First-principles data

r2SCAN+rVV10 run on Mg2Al2Se3S2 (space group P-3m1), at 600 K finished: size of cubic forces relative to harmonic forces in per cent for classical thermal motion = 27, percentage contribution of four-phonon processes to the scattering of heat-carrying phonons = 12, 100 × κC/(κP + κC) = 5